Calculated properties

formula	space group	functional	net magnetic moment μ [μB per atom]
rhombohedral NaCaF3	R3c, rhombohedral	r2SCAN+rVV10	0.0